Calculated properties

crystal, symmetry, functional, frequency of the lowest Γ-point optical mode (negative values denote imaginary frequencies) [cm⁻¹]
La5YAs6, No. 12, PBEsol, 94.58
Ti2WRh, No. 123, PBEsol, 132.3
FeBi2HfO6, No. 14, PBEsol, 52.38
V4Fe4Ir5, I4/m, PBEsol, 86.73
Pd3AuBi6Sb2, No. 148, PBEsol, 28.13
Mg2Al2Se3Te2, No. 164, rVV10, 29.85
TiNiCu2, No. 129, PBEsol, 95.77
Pd3NiZn2, No. 65, PET-OMat-S (machine-learned potential), 34.39